With r²SCAN+rVV10, we obtain for C5H9NO6P2S in P-1, no. 2 an E_f of -0.8 eV atom⁻¹.